DFT results

Within DFT-PBEsol, Cu2CoRhO4 (space group C2/m) is found to have a volume of 10.6 Å³/atom.
Within DFT (r2SCAN), LaZn4Ga (space group Cmmm, No. 65) is found to have a volume of 18.1 Å³/atom.
NaMoO3F (space group P21/m, No. 11) was studied in hybrid DFT (HSE06), where its volume equals 13.7 Å³/atom.
MgZn2As2 (space group P-3m1) was studied in r2SCAN+rVV10, where its volume equals 18.8 Å³/atom.
PtCdBi (space group F-43m, No. 216) was studied in DFT (r2SCAN), where its volume equals 23.5 Å³/atom.
Y2IrI2 (space group P-3m1, No. 164) was studied in r2SCAN+rVV10, where its volume equals 31.0 Å³/atom.
Within DFT (r2SCAN), Be7SiN6 (space group R-3m) (no spin) is found to have a volume of 7.3 Å³/atom.
RbNbWO6 (space group Imma, No. 74) was studied in DFT (r2SCAN), where its volume equals 15.5 Å³/atom.